{"formula": "bare a-InGaZnO4", "case": "O atom (bonded to C, and to Zn of the surface) of intact adsorbed CoCp(CO)2, coverage 0.86 per nm²", "xc": "HSE06 ΔSCF on r²SCAN+rVV10 geometries", "remark": "not checked against measurements; one small patch, and a learned potential made the glass; a bond of the surface opens", "core-level O 1s binding-energy shift (relative to O bonded to C in gaseous CoCp(CO)2) [eV]": -1.81}